Calculated properties

Formula	Space group	System	Theory	Remark	Result
splitting of surface-bound H2O2 into 2 surface-bound OH fragments on the (110) face of molybdenum already carrying 2.7 CH2CHCH2 per square nanometer	-	in-plane cell area 1.12 nm²	r2SCAN+rVV10//rev-vdW-DF2	the same calculation in rev-vdW-DF2 missed its lab check on clean surfaces' barriers; no saddle, as the path falls straight to the products; a reactant or product has no intact minimum	energy of the proposed path's top above the separately adsorbed products 5.59 eV; energy of the proposed path's top relative to the gas-phase reactant -0.76 eV
Ge	P63/mmc, No. 194	hexagonal-diamond structure, in tension along [10-10], other stresses relaxed	DFT (PBEsol)	the same calculation in r2SCAN missed its lab check	ideal tensile strength (first peak of the true stress) 12.6 GPa
gaseous ScH(OiPr)2	-	name: hydridodiisopropoxoscandium	r2SCAN-D4//ωB97X-D3(BJ)	not checked against measurements	vertical ionization energy 8.47 eV; adiabatic ionization energy (the cation is rearranged) 7.23 eV; vertical electron affinity 0.37 eV; adiabatic electron affinity 0.59 eV; anion vertical detachment energy 0.72 eV
h-BN	P63/mmc, No. 194	boron-on-nitrogen antisite next to hydrogen in an interstitial position, at the measured lattice, charge +1, atom: B with 1 H at 1.29 Å, 2 N at 1.40 Å and 1 B at 1.84 Å, bonded to the defect's own B	HSE06 ΔSCF on r2SCAN geometries	such values missed their lab check, which had only other elements	core-level B 1s binding-energy shift (relative to the perfect crystal) 1.72 eV
Ni2Al3	P-3m1, No. 164	N_i diffusion, [001] direction, where diffusivity is lowest	PBEsol + harmonic transition-state theory on rescaled r2SCAN geometries and vibrations	not checked against measurements; the lowest interstitial has a host atom off its site, which may take a high barrier to reach; in the undisturbed crystal it would dissolve less, bind to vacancies more strongly and perhaps move faster; the barrier within one plane is at rougher settings; one hop wasn't confirmed by a DFT saddle, so a barrier may be higher; reaching this path from the most stable site may cost more	log10 of the diffusivity in m²/s (100 °C) -31.8; log10 of the diffusivity in m²/s (400 °C) -20.5; log10 of the diffusivity in m²/s (800 °C) -15.3; activation energy of diffusion (Arrhenius slope at 400 °C) 1.87 eV; log10 of the diffusion prefactor D0 in m²/s (400 °C) -6.5
HfSiO4	I41/amd	Al on Si's site next to P on Si's site, charge +1, spin 1/2, about Cs symmetry, nucleus: O with 1 Si at 1.63 Å and 2 Hf at 2.11 to 2.31 Å, 2.77 Å from the atom with the most spin, mean of 2 alike	r2SCAN on HSE06 geometries	-	quadrupole coupling eQVzz/h of ¹⁷O 2.61 MHz; net spin on the atom (in its Voronoi cell) 0.041 electrons
4H-SiC	-	magnesium substituting for silicon next to phosphorus substituting for carbon, 4H polytype, charge +2, spin 3/2, on the quasi-cubic site of C and the quasi-cubic site of Si, about C3v symmetry, nucleus: C with 4 Si at 1.85 to 1.89 Å, 2.97 Å from the atom with the most spin, mean of 6 alike	HSE06 hybrid DFT	-	principal ¹³C hyperfine value (smallest in size) 0.28 MHz; principal ¹³C hyperfine value (middle in size) 0.39 MHz; principal ¹³C hyperfine value (largest in size) 2.93 MHz; core-polarization part of the isotropic ¹³C hyperfine coupling -0.82 MHz
reaction AlH3(N(CH3)3)* → AlH3* + N(CH3)3* on Al-terminated Al3Ti(110) precovered with 3.6 N(CH3)2 per nm²	-	in-plane cell area 1.4 nm²	RPBE//rev-vdW-DF2	getting through the layer probably has a higher barrier; no saddle, as the path falls straight to the products	energy of the proposed path's top relative to the gas-phase reactant 0.72 eV
TiC	Fm-3m, No. 225	In_i diffusion	PBEsol on r2SCAN geometries	not checked against measurements	migration barrier (in all three dimensions) 4.89 eV; solution energy at the highest saddle (against bulk In) 13.60 eV; energy of the true interstitial above the lowest form, where it takes a host atom's site 3.89 eV; migration barrier as a true interstitial, never resting on a host atom's site 1.13 eV
beta-Ga2O3	C2/m	vanadium (V, which isn't a vacancy) on Ga's site, on the Ga site with 6 O neighbours at a mean 2.00 Å, net spin 0 μB at charge +2 and 1 μB at charge +1, in a metastable form at charge +2	HISS	the host also self-traps holes; such barriers missed their lab check, and real ones can be far lower	classical capture barrier from the configuration-coordinate curves (hole capture at charge +1) 0.00 eV; Marcus capture barrier (hole capture at charge +1) 0.01 eV
an intermediate of the gas-phase protolysis ScCp3 + N2H4 → Sc(NH2NH)Cp2 + CpH	-	singlet, whose only reacting bonds are the old H-N and the new Sc-N	PW6B95-D3(BJ)//ωB97X-D3(BJ)	not checked against measurements	enthalpy at 298 K relative to the separated reactants -12.5 kJ/mol
InGaZnO4	P2/m, No. 10	nitrogen in an interstitial position, Ga and Zn ordered in rows, charge 0, spin 1/2, about Cs symmetry, nucleus: In with 5 O at 2.16 to 2.19 Å and 1 N at 2.18 Å, 2.18 Å from the atom with the most spin	PBEsol on HSE06 geometries	-	quadrupole coupling eQVzz/h of ¹¹⁵In 122 MHz; net spin on the atom (in its Voronoi cell) -0.002 electrons
bilayer of GaSe-type GaInTe2 (Te-Ga-In-Te from the bottom) on GaSe-type GaInTe2 (Te-In-Ga-Te from the bottom) in AbbA AccA stacking	-	stacking listed bottom to top, anions in uppercase	optB86b-vdW	not checked against measurements; sensitive to the choice of valence shells	energy relative to AbbA BaaB stacking 98.54 meV per unit cell; interlayer spacing between the facing atomic planes 4.204 Å
layered hexagonal (held flat) AlN with Mg on 8.33% of the cation sites and Hf on 8.33% of the cation sites	-	clamped to the wurtzite phase's (0001) plane at 0% biaxial strain, one quasi-random Al40Mg4Hf4N48 cell	DFT (PBEsol)	not checked against measurements	energy relative to the wurtzite film 288.9 meV per formula unit
ZnO:Lu (P6₃mc) with [Lu] = 5.9×10²⁰ cm⁻³ (1.39% of Zn sites)	-	neutral dopants on a regular lattice, r2SCAN cell of the dopant-free crystal, SOC off	TASK on r2SCAN geometries	the same calculation in HSE06 missed its lab check	calculated change in the band gap (undoped host with as many electrons in jellium) -0.029 eV; rise of the absorption edge (undoped host with as many electrons in jellium) 0.857 eV; optical effective mass (undoped host with as many electrons in jellium) 0.397 m_e; unscreened plasma energy (undoped host with as many electrons in jellium) 1.43 eV
reaction Rh(C2H4)2(acac)* → Rh(CH3C(O)CHC(CH2)O)(C2H4)2* + H* on Rh(111) precovered with 6.4 CH3 per nm²	-	1.57 nm² cell, acac: acetylacetonate	optB88-vdW//rev-vdW-DF2	the same calculation in rev-vdW-DF2 missed its lab check on clean surfaces' barriers; the barrier may be too high, as the path starts above the reactants' lowest state; it binds differently on the clean surface	energy of the transition state less that on the clean surface, both relative to the gas 1.78 eV